O/Zr(0001) after exposure to 30 L of O₂ at 400 K; the mean of r2SCAN and BEEF-vdW (remark: a bulk oxide is more stable); differential adsorption energy of atomic oxygen at the coverage reached: -4.82 eV; average oxygen chemisorption energy: -5.74 eV